Within HSE06 hybrid DFT, an isolated sheet of ordered Mo0.25W0.75S2 (remark: doubtful: it includes the strain energy of another functional's geometry) is found to have an energy of mixing from MoS2 and WS2 as such sheets of -1.664 meV/atom.